Calculated properties

bare Ir(111), O atom (bonded to N) of intact adsorbed NO, coverage 0.98 per nm² by r2SCAN on r2SCAN+rVV10 geometries → ground-state q_Bader(O) -0.42 e, final-state partial charge on O from Bader analysis, including the charge of the core hole -0.43 e, increase in the adsorbate's Bader electron population with the core hole (an overestimate of the charge transfer) 0.95
monoclinic HfO₂ in P2₁/c, #14, O-Sn pair (Oᵢ–Sn_Hf), charge -2, atom: O with 3 Hf at 2.06 to 2.19 Å and 5 O at 2.36 to 2.60 Å, part of the defect by DFT (r2SCAN) → O Bader charge q (ground state) -1.28 e
α-cristobalite SiO2(101) with 2.4 OSiMe3 and 2.4 OH per nm², O atom (in a molecule with no bond to the surface; bonded to H and C; accepting an H bond from O, donating an H bond to O) of intact adsorbed MeOH, coverage 0.61 per nm² by r2SCAN on r2SCAN+rVV10 geometries (remark: one of several forms of this termination) → ground-state q_Bader(O) -1.22 e, final-state partial charge on O from Bader analysis, including the charge of the core hole -0.74 e, increase in the adsorbate's Bader electron population with the core hole (an overestimate of the charge transfer) 0.13
beta-Ga₂O₃, Sn-N pair (Sn_Ga–N_O), charge state 0, O site with 4 Ga neighbours at 1.87–2.07 Å and Ga site with 6 O neighbours at 1.94–2.07 Å by DFT (r2SCAN) → O Bader charge (mean of 2 atoms, 2.2 Å from defect centre) -1.31 e, net Bader charge of one gallium atom located 2.3 Å from the centre of the defect 1.95 e, net Bader charge of one oxygen atom located 2.4 Å from the centre of the defect -1.31 e, net Bader charge of one gallium atom located 2.4 Å from the centre of the defect 1.93 e, net Bader charge of one oxygen atom located 2.5 Å from the centre of the defect -1.31 e, net Bader charge of one gallium atom located 2.5 Å from the centre of the defect 1.84 e
zircon-type HfSiO₄, Sn substitutional on Hf (Sn_Hf), in the q = 0 charge state by DFT (r2SCAN) → O Bader charge (mean of 4 atoms, 2.1 Å from defect centre) -1.47 e, O Bader charge (mean of 4 atoms, 2.3 Å from defect centre) -1.48 e, Si Bader charge (mean of 2 atoms, 3.0 Å from defect centre) 3.19 e, Si Bader charge (mean of 4 atoms, 3.6 Å from defect centre) 3.19 e, net Bader charge of one hafnium atom located 3.6 Å from the centre of the defect 2.73 e
α-Al₂O₃, Zr substitutional on Al (Zr_Al), charge +1, atom: O with 3 Al at 1.85 to 2.01 Å and 1 Zr at 1.98 Å, 2.0 Å from the defect by DFT (r2SCAN) → O Bader charge q (ground state) -1.54 e, Bader charge difference Δq of O (defective minus pristine crystal) 0.13 e
one oxygen atom introduced into the amorphous Ta₃₆Si₁₄N₅₀ structure, in one cell, at the highest saddle of the easiest endless path, with nearby atoms Si 1.67, Ta 2.02, Ta 2.08 Å away by DFT (r2SCAN) (remark: a learned potential made the glass) → O Bader charge -1.46 e, O partial volume (approx.) 8.5 Å³, max. host atom displacement (Si moves most) 1.07 angstrom
(2×1)-reconstructed Si(100) surface with each dimer atom capped by one F, O atom (in C7H5CoO2; bonded to C) of reacted CoCp(CO)2 (inserted into a surface Si-Si bond), θ = 0.85 nm⁻² by r2SCAN on r2SCAN+rVV10 geometries (remark: other products may be lower) → ground-state q_Bader(O) -1.14 e, final-state partial charge on O from Bader analysis, including the charge of the core hole -0.69 e, increase in the adsorbate's Bader electron population with the core hole (an overestimate of the charge transfer) 0.24
bare W(110), O atom (in C4H10AlO; bonded to C and Al, and to W of the surface) of reacted AlMe2(OiPr) (split into C4H10AlO (on W) and CH3 (on W)), coverage 0.88 per nm² by r2SCAN on r2SCAN+rVV10 geometries (remark: other products may be lower) → ground-state q_Bader(O) -1.36 e, final-state partial charge on O from Bader analysis, including the charge of the core hole -0.83 e, increase in the adsorbate's Bader electron population with the core hole (an overestimate of the charge transfer) 0.64
(0001) face of ruthenium with 25% of its hcp hollows filled by oxygen in a 2×2 superstructure, O atom (bonded to C and Hf; one of 2 alike) of intact adsorbed Hf(OMe)4, θ = 0.99 nm⁻² by r2SCAN on r2SCAN+rVV10 geometries → ground-state q_Bader(O) -1.19 e, final-state partial charge on O from Bader analysis, including the charge of the core hole -0.69 e, increase in the adsorbate's Bader electron population with the core hole (an overestimate of the charge transfer) 0.47, range of initial-state O 1s core-level shifts among like atoms (max − min) 0.13 eV
monoclinic ZrO2 in P21/c, C on O's site next to Ge on Zr's site, charge +2, on the O site with 3 Zr at 2.05 to 2.16 Å by DFT (r2SCAN) → net Bader charge of one oxygen atom located 2.1 Å from the centre of the defect -1.29 e, net Bader charge of one oxygen atom located 2.2 Å from the centre of the defect -1.30 e, O Bader charge (mean of 3 atoms, 2.3 Å from defect centre) -1.33 e, net Bader charge of one zirconium atom located 3.1 Å from the centre of the defect 2.61 e, net Bader charge of one oxygen atom located 3.1 Å from the centre of the defect -1.29 e, net Bader charge of one oxygen atom located 3.2 Å from the centre of the defect -1.31 e
Ge(100)-p(2×2) (clean, buckled dimers), O atom (bonded to C, and to Ge of the surface) of intact adsorbed HCOOH, θ = 0.78 nm⁻² by r2SCAN on r2SCAN+rVV10 geometries (remark: less sure, as electrons probably drifted into a level that the hole pulls down) → final-state partial charge on O from Bader analysis, including the charge of the core hole -0.71 e, increase in the adsorbate's Bader electron population with the core hole (an overestimate of the charge transfer) 0.30